{"formula": "rhombohedral NbN", "sg": "R3m, No. 160", "xc": "HSE06", "electronic DOS in a window of about ±0.2 eV centered on the Fermi energy [states/eV per atom]": 0.263, "mean Fermi speed [10⁵ m/s]": 4.497}
{"formula": "tetragonal CaZnCu", "sg": "P4/nmm, No. 129", "xc": "r²SCAN", "electronic DOS in a window of about ±0.2 eV centered on the Fermi energy [states/eV per atom]": 0.479, "direction-averaged Drude plasma frequency [eV]": 5.654, "free-carrier plasma energy in the ab plane [eV]": 6.464, "c-axis Drude plasma frequency [eV]": 3.515, "directionally averaged resistivity–mean free path product [10⁻¹⁶ Ω m²]": 11.51, "ab-plane ρ × λ [10⁻¹⁶ Ω m²]": 9.062}
{"formula": "monoclinic Nb2Ta", "sg": "C2/m, No. 12", "case": "+1% axial strain in the [100] direction", "xc": "HSE06", "electronic DOS in a window of about ±0.2 eV centered on the Fermi energy [states/eV per atom]": 1.201, "mean Fermi speed [10⁵ m/s]": 5.388}
{"formula": "cubic CuSi2", "sg": "Fm-3m, No. 225", "xc": "r²SCAN", "electronic DOS in a window of about ±0.2 eV centered on the Fermi energy [states/eV per atom]": 0.325, "mean Fermi speed [10⁵ m/s]": 11.67}
{"formula": "rhombohedral TiTaRe2Mo4", "sg": "R-3m, No. 166", "xc": "GGA-PBEsol", "electronic DOS in a window of about ±0.2 eV centered on the Fermi energy [states/eV per atom]": 0.434, "polycrystalline shear modulus in the Voigt-Reuss-Hill approximation [GPa]": 130.6, "E_VRH [GPa]": 339.0, "elastic constant C11 [GPa]": 447.4, "elastic constant C12 [GPa]": 188.6, "elastic constant C13 [GPa]": 203.3}
{"formula": "tetragonal BaGa3Al", "sg": "I4mm, No. 107", "xc": "LDA", "electronic DOS in a window of about ±0.2 eV centered on the Fermi energy [states/eV per atom]": 0.313}
{"formula": "Cu2HgGeSe2Te2", "sg": "Fmm2", "case": "-1.6% biaxial strain in the (010) plane", "xc": "r²SCAN", "electronic DOS in a window of about ±0.2 eV centered on the Fermi energy [states/eV per atom]": 0.054, "energy difference ΔE with respect to the unstrained lattice [meV atom⁻¹]": 4.204, "mean in-plane stress σ_∥ (positive = tensile) [GPa]": -1.656}
{"formula": "CoAuSn4", "sg": "P4/mmm", "xc": "HISS", "electronic DOS in a window of about ±0.2 eV centered on the Fermi energy [states/eV per atom]": 0.377}
{"formula": "monoclinic MoNbCN", "sg": "P21/m, No. 11", "case": "in the unit cell of TiNbCN", "xc": "LDA", "electronic DOS in a window of about ±0.2 eV centered on the Fermi energy [states/eV per atom]": 0.432}
{"formula": "orthorhombic Ca2Au3Si", "sg": "Pmm2, No. 25", "case": "in the unit cell of Sr2Au3Si", "xc": "LAK", "electronic DOS in a window of about ±0.2 eV centered on the Fermi energy [states/eV per atom]": 0.437}
{"formula": "orthorhombic Zr3HfCN3", "sg": "Amm2, No. 38", "case": "in the unit cell of Zr3NbCN3", "xc": "HSE12s+SOC", "remark": "doubtful: the k-mesh, or the interpolation on it, may be too coarse", "electronic DOS in a window of about ±0.2 eV centered on the Fermi energy [states/eV per atom]": 0.243}
{"formula": "orthorhombic TiGe", "sg": "Cmcm, No. 63", "xc": "GGA-PBEsol", "electronic DOS in a window of about ±0.2 eV centered on the Fermi energy [states/eV per atom]": 0.468, "direction-averaged Drude plasma frequency [eV]": 2.725, "directionally averaged resistivity–mean free path product [10⁻¹⁶ Ω m²]": 23.63}